PET-MAD-S 1.6 (machine-learned potential) gives Ge₂Sn₃SiN₈ (Pm) (-1.5% biaxial strain in the (100) plane) an average volume per atom of 13.9 A^3/atom. DFT-PBEsol predicts that Cd₄MgSe₂Te₃ (I4̄m2) (+0.75% uniaxial strain along [110]) has a hole effective mass m_h* harmonically averaged over directions of 0.210 m₀, a strain energy E_s of 0.120 meV atom⁻¹ and a longitudinal stress in uniaxial tension (+) or compression (−) of 0.197 GPa. DFT-PBE predicts that Ni₃Pt₃Fe₂ (C2/m) has a total magnetic moment per atom of 1.06 μB/atom. mBJ predicts that AlCsSiO₄ (P6₃) has an electron effective mass of 0.49 m₀. DFT-PBE gives NbTiO₄ (Pca2₁) (-1.2% biaxial strain in the (100) plane) a highest spin moment of any atom of 0.395 Bohr magnetons, a strain energy E_s of 2.530 meV atom⁻¹ and an avg. in-plane stress (+ = tension) of -2.683 GPa. DFT-r2SCAN gives Mo₃NbTaTi (Cmm2) a longest Ta–X distance (X = first-shell neighbor) of 2.815 Å. DFT (LDA) gives Sb₃AsSe₃ (R3m) (+1.2% uniaxial strain along [1-100]) an average volume per atom of 28.0 A^3/atom. DFT-PBE gives Mn₂HgO₄ (C2/c) a total magnetic moment per atom of 0.00 μB/atom. MACE-MPA-0 (machine-learned potential) gives Sn₂Pb₂SeTe₃ (Pmmm) an average volume per atom of 32.9 A^3/atom. GW (G₀W₀@PBEsol) predicts that zinc-blende AlAs (F-43m) has a calculated direct band gap of 2.893 eV. Experimentally, AlAs (F-43m) has a smallest direct gap of 3.0 eV (zincblende). DFT-PBE gives Ge6SiO8 (P63mc) a frequency of the lowest Γ-point optical mode (negative values denote imaginary frequencies) of -95.66 cm-1. SevenNet-0 (machine-learned potential) predicts that TiV3O8 (P2/m) (remark: without LO-TO splitting) has a highest-frequency Γ mode without LO–TO splitting of 703 cm-1.